Compound  System  Theory  Remark  Result
amorphous indium-gallium oxide (3:1 In:Ga)  In atom (bonded to 5 O; 2.63 Å from the defect) at an O vacancy holding one H (charge -1; as H on metal; the missing O was bonded to 3 In and 1 Ga; nearest metals Ga at 1.3 Å, In at 1.7 Å, In at 2.6 Å, In at 2.6 Å and In at 3.7 Å)  r2SCAN  such values missed their lab check, which had only other elements; a learned potential made the glass; metals trap two of the electrons, and in HSE06 such forms are almost never as stable as charge +1  C_Q (e²qQ/h) of ¹¹⁵In -193 MHz; electric field gradient asymmetry parameter 0.69
amorphous In-Zn oxide (In:Zn = 1:1)  In atom (bonded to 4 O; to 5 O without the defect; 2.29 Å from the defect) at an O vacancy (charge 0; the missing O was bonded to 4 In; nearest metals In at 1.7 Å, In at 2.2 Å, In at 2.3 Å, In at 2.6 Å and Zn at 3.1 Å)  LAK on r2SCAN geometries  such values missed their lab check, which had only other elements; a learned potential made the glass; includes a lasting rearrangement of the glass  C_Q (e²qQ/h) of ¹¹⁵In 153 MHz
a-InGaZnO (In:Ga:Zn = 10:1:1)  In atom (bonded to 6 O at 2.10 to 2.26 Å), pristine, quenched model 2  r2SCAN  such values missed their lab check, which had only other elements; a learned potential made the glass  C_Q (e²qQ/h) of ¹¹⁵In -125 MHz; electric field gradient asymmetry parameter 0.62
In₂O₃ in the amorphous state  In atom (bonded to 5 O; 3.79 Å from the defect) at interstitial H (charge -1; as H on metal; nearest metals In at 1.8 Å, In at 1.9 Å, In at 2.8 Å, In at 2.9 Å and In at 3.5 Å)  HSE06 on r2SCAN geometries  such values missed their lab check, which had only other elements; a learned potential made the glass; usually not the lowest form at this charge  C_Q (e²qQ/h) of ¹¹⁵In 98 MHz
a-InGaZnO (In:Ga:Zn = 2:1:1)  In atom (bonded to 4 O and 1 H; to 6 O without the defect; 1.82 Å from the defect) at an O vacancy holding one H (charge -1; as H on metal; the missing O was bonded to 3 In and 1 Zn; nearest metals Ga at 1.6 Å, In at 1.7 Å, In at 2.4 Å, Zn at 3.0 Å and In at 3.6 Å)  r2SCAN  such values missed their lab check, which had only other elements; a learned potential made the glass; metals trap two of the electrons, and in HSE06 such forms are almost never as stable as charge +1  C_Q (e²qQ/h) of ¹¹⁵In -140 MHz; electric field gradient asymmetry parameter 0.65
InGaZnO₄ in the amorphous state  In atom (bonded to 6 O; 2.76 Å from the defect) at an O vacancy (charge 0; the missing O was bonded to 3 In and 1 Ga; nearest metals In at 1.5 Å, In at 2.1 Å, Ga at 2.5 Å, In at 2.8 Å and Ga at 3.5 Å)  HSE06 on r2SCAN geometries  such values missed their lab check, which had only other elements; a learned potential made the glass  C_Q (e²qQ/h) of ¹¹⁵In 247 MHz
a-InGaZnO (In:Ga:Zn = 5:1:6)  In atom (bonded to 6 O; to 5 O without the defect; 3.78 Å from the defect) at an O vacancy holding one H (charge -1; as H on metal; the missing O was bonded to 3 In; nearest metals In at 1.9 Å, In at 2.2 Å, In at 2.4 Å, In at 2.5 Å and Ga at 3.6 Å)  r2SCAN  such values missed their lab check, which had only other elements; a learned potential made the glass; it may ionize in a larger cell; metals trap two of the electrons, and in HSE06 such forms are almost never as stable as charge +1; includes a lasting rearrangement of the glass  C_Q (e²qQ/h) of ¹¹⁵In -125 MHz; electric field gradient asymmetry parameter 0.86
amorphous indium-gallium oxide (2:1 In:Ga)  In atom (bonded to 4 O at 2.04 to 2.07 Å), pristine, quenched model 1  r2SCAN with semicore states  such values missed their lab check, which had only other elements; a learned potential made the glass; the sign means little, as η is near 1  C_Q (e²qQ/h) of ¹¹⁵In 120 MHz
a-InGaZnO (In:Ga:Zn = 3:1:2)  In atom (bonded to 6 O at 2.14 to 2.29 Å), pristine, quenched model 6  r2SCAN  such values missed their lab check, which had only other elements; a learned potential made the glass  C_Q (e²qQ/h) of ¹¹⁵In 185 MHz; electric field gradient asymmetry parameter 0.37
amorphous In-Ga-Zn oxide (In:Ga:Zn = 1:1:2)  In atom (bonded to 5 O; 3.81 Å from the defect) at an O vacancy (charge 0; the missing O was bonded to 1 In, 1 Ga and 1 Zn; nearest metals Ga at 1.4 Å, In at 1.8 Å, Zn at 2.4 Å, Zn at 3.2 Å and Zn at 3.3 Å)  LAK on r2SCAN geometries  such values missed their lab check, which had only other elements; a learned potential made the glass  C_Q (e²qQ/h) of ¹¹⁵In 207 MHz
a-InGaZnO (In:Ga:Zn = 1:3:2)  In atom (bonded to 4 O; 3.16 Å from the defect) at interstitial H (charge -1; as H on metal; nearest metals Zn at 1.7 Å, Zn at 2.1 Å, Ga at 2.5 Å, In at 3.2 Å and Zn at 3.4 Å)  r2SCAN  such values missed their lab check, which had only other elements; a learned potential made the glass; usually not the lowest form at this charge  C_Q (e²qQ/h) of ¹¹⁵In -301 MHz; electric field gradient asymmetry parameter 0.25
amorphous indium-zinc oxide (5:1 In:Zn)  In atom (bonded to 5 O; 3.26 Å from the defect) at interstitial H (charge +1; as a hydroxyl; nearest metals In at 2.4 Å, In at 2.5 Å, In at 2.6 Å, In at 2.8 Å and In at 3.3 Å)  r2SCAN  such values missed their lab check, which had only other elements; a learned potential made the glass  C_Q (e²qQ/h) of ¹¹⁵In 79 MHz; electric field gradient asymmetry parameter 0.32
amorphous indium-gallium oxide (1:1 In:Ga)  In atom (bonded to 6 O; 3.18 Å from the defect) at interstitial H (charge -1; as a hydroxyl; nearest metals Ga at 2.5 Å, In at 2.6 Å, In at 2.8 Å, In at 2.9 Å and In at 3.0 Å)  r2SCAN  such values missed their lab check, which had only other elements; a learned potential made the glass; metals trap two of the electrons, and in HSE06 such forms are almost never as stable as charge +1; includes a lasting rearrangement of the glass; the sign means little, as η is near 1  C_Q (e²qQ/h) of ¹¹⁵In 207 MHz; electric field gradient asymmetry parameter 0.99
a-InGaZnO (In:Ga:Zn = 2:1:2)  In atom (bonded to 5 O; 3.20 Å from the defect) at an O vacancy holding two H (charge +2; as one H on metal and a hydroxyl; the missing O was bonded to 1 In, 1 Ga and 2 Zn; nearest metals Zn at 1.8 Å, Zn at 2.0 Å, Ga at 2.2 Å, In at 2.9 Å and Zn at 3.3 Å)  HSE06 on r2SCAN geometries  such values missed their lab check, which had only other elements; a learned potential made the glass  C_Q (e²qQ/h) of ¹¹⁵In 184 MHz
a-InGaZnO (In:Ga:Zn = 5:1:3)  In atom (bonded to 4 O; to 5 O without the defect; 2.88 Å from the defect) at interstitial H (charge -1; as a hydroxyl; nearest metals Zn at 2.4 Å, Zn at 2.5 Å, In at 2.5 Å, In at 2.9 Å and In at 3.3 Å)  HSE06 on r2SCAN geometries  such values missed their lab check, which had only other elements; a learned potential made the glass; it may ionize in a larger cell; metals trap two of the electrons, and in HSE06 such forms are almost never as stable as charge +1; includes a lasting rearrangement of the glass  C_Q (e²qQ/h) of ¹¹⁵In -160 MHz
a-InGaZnO (In:Ga:Zn = 2:2:1)  In atom (bonded to 6 O; 3.01 Å from the defect) at interstitial H (charge -1; as H on metal; nearest metals Ga at 1.7 Å, Zn at 1.7 Å, In at 3.0 Å, Ga at 3.0 Å and In at 3.2 Å)  HSE06 on r2SCAN geometries  such values missed their lab check, which had only other elements; a learned potential made the glass; usually not the lowest form at this charge; includes a lasting rearrangement of the glass  C_Q (e²qQ/h) of ¹¹⁵In -221 MHz
amorphous In-Ga-Zn oxide (In:Ga:Zn = 4:1:1)  In atom (bonded to 6 O at 2.07 to 2.28 Å), defect-free, quenched sample 1  HSE06 on r2SCAN geometries  such values missed their lab check, which had only other elements; a learned potential made the glass  C_Q (e²qQ/h) of ¹¹⁵In 127 MHz
amorphous indium-zinc oxide (1:2 In:Zn)  In atom (bonded to 6 O at 2.09 to 2.52 Å), pristine, quenched model 1  HSE06 on r2SCAN geometries  such values missed their lab check, which had only other elements; a learned potential made the glass  C_Q (e²qQ/h) of ¹¹⁵In 329 MHz